Calculated properties

Within HSE06 ΔSCF on r2SCAN+rVV10 geometries, a surface O atom (bonded to 2 Hf, and to W of the adsorbate; 0.2 Å below the adsorbate-free surface's top heavy atom) beside reacted WF6 (split into F5H2NW (with NH2 from the slab, on Hf and O) and F (on Hf)) on aminated monoclinic HfO2(001), with 3.8 bridging NH2 and 3.8 bridging OH per nm² (coverage 0.95 per nm²) (remark: its lab check passed, but had no case like this; the surface is metastable, as it has a lower form; other products may be lower) is found to have a BE(O 1s) relative to E<sub>vac</sub> of the surface prior to adsorption (single-line experimental calibration) of 535.20 eV and an O 1s chemical shift referenced to the substrate's own O 1s line of 0.50 eV.